Simulation summary

formula	system	theory	remark	result
a-In-Ga-Zn-O (In:Ga:Zn = 2:2:1) containing an H_i defect	Δμ = 0 relative to ½H2, EF = CBM, sample 2 with 168 atoms	hybrid DFT (HSE06)	a learned potential made the glass; not checked against measurements	formation energy at the most stable site in charge state -1 (hydride only at charge -1) 0.20 eV
interstitial H in amorphous In-Ti oxide (In:Ti = 5:1)	155-atom sample no. 4, Fermi level at the conduction band minimum, against ½H2	HISS	a learned potential made the glass; not checked against measurements; includes a lasting rearrangement of the glass	formation energy of a hydroxyl with two nearby trapped electrons at the most stable site in charge state -1 0.21 eV
interstitial H in amorphous SnO2	156-atom sample no. 5, Fermi level at the conduction band minimum, against ½H2	hybrid DFT (HSE06)	a learned potential made the glass; not checked against measurements	formation energy at the most stable site in charge state +1 -1.69 eV; formation energy at the most stable site in charge state -1 (hydride only at charge -1) 0.98 eV; formation energy of a hydroxyl with two nearby trapped electrons at the most stable site in charge state -1 -0.32 eV
O vacancy in low-density a-InGaZnO4 (density 5.53 g/cm³)	Δμ = 0 relative to ½O2, EF = CBM, sample 2 with 168 atoms	HISS	a learned potential made the glass; not checked against measurements	formation energy at the most stable site in charge state +2 3.35 eV; formation energy at the most stable site in charge state 0 2.98 eV